Calculated properties

[r²SCAN+rVV10//rev-vdW-DF2] HCOOH* → CHOH* + O* on Mo(110) precovered with 8.9 Cl/nm², lateral cell area: 1.12 nm² (remark: the same calculation in rev-vdW-DF2 missed its lab check on clean surfaces' barriers; the layer rearranges into a higher form than its reference, and a lower one may exist; it binds differently on the clean surface): transition-state destabilisation relative to the clean surface, both energies referenced to the gas (positive = less stable) = 1.53 eV
[RPBE//rev-vdW-DF2] reaction Al(CH3)3* → Al(CH3)2* + CH3* on Al/Ni-terminated NiAl(110) precovered with 3.7 (Cp) per nm², lateral cell area: 1.64 nm² (remark: the barrier may be too high, as the path starts above the reactants' lowest state; the saddle has no imaginary mode on a rigid slab; the saddle is mainly another motion than the bond's breaking; it binds differently on the clean surface; the clean surface's cell may differ in width): transition-state destabilisation relative to the clean surface, both energies referenced to the gas (positive = less stable) = 1.72 eV